Calculated properties

[r2SCAN+D3(BJ)-ATM] ZnAl4Sb4S [#160]: calculated minimum direct band gap = 0.721 eV
[DFT-PBEsol] MoAs [#129]: ρλ figure of merit for basal-plane transport = 8.555 10⁻¹⁶ Ω m², ρ × λ parallel to the c axis = 10.47 10⁻¹⁶ Ω m²
[DFT (LDA)] CsLi2F3 [#139]: volume per atom = 12.4 Å³/atom
[DFT (LDA)] VBrCl [P3m1] (remark: not the ground state): net magnetization = 1.00 μB/atom
[hybrid DFT (HSE06)] ordered Hg0.5Mg0.5Se [#26], +1.2% equibiaxial strain in (001): volume per atom = 28.3 Å³/atom
[DFT (r2SCAN)] CsNa2BiBr6 [#146], +1.2% equibiaxial strain in (0001): strain energy per atom = 0.768 meV atom⁻¹, mean in-plane stress σ∥ (positive = tensile) = 0.284 GPa
[DFT (r2SCAN)] AcKSe2 [#166], -3% equibiaxial strain in (0001) (remark: without LO-TO splitting): ω_max(Γ) = 157 cm-1
[OFR2] MgHg2Te3 [Imm2]: average electron effective mass = 0.05 m_e